- α-cristobalite SiO₂(101) surface with 4.9 single silanol groups per nm², C atom (in C8H12HfNO2; bonded to H and 2 O) of the adsorbed product of the step O-Hf(C5H5)(NMe2)2* + HCOOH → O-Hf(C5H5)(NMe2)(O2CH)* + HNMe2 (earlier: HfCp(NMe2)3 binds at O-H and loses NMe2 as HNMe2), adsorbate coverage of 0.61 per nm²: PBEsol ΔSCF on r²SCAN+rVV10 geometries (remark: its lab check passed, but had no case like this; the product may have lower forms; less sure, as electrons probably drifted into a level that the hole pulls down) C 1s XPS binding energy referred to the vacuum level of the surface before adsorption and calibrated to a single measured peak 294.05 eV